Pb₃Sb₂O₈ (C2/m), (001) in-plane biaxial strain of -1.5% / rev-vdW-DF2 / calculated band gap: 1.68 eV